DFT results

At the PBEsol level, TaSi2C3 in P3m1 shows a K_0 of 214 GPa.